| Formula | System | Method | Remark | Reactive chemisorption energy, gas-phase reference (negative = exothermic) [eV] |
|---|---|---|---|---|
| Si2H6/GaN(10-10) adsorption system with a bare substrate | coverage 1.01 per nm², reacted: split into Si2H4 (on N) and 2 × H (on Ga), 2 Si-H bonds opened | HSE06-D3//r²SCAN+rVV10 | not checked against measurements; other products may be lower | -4.71 |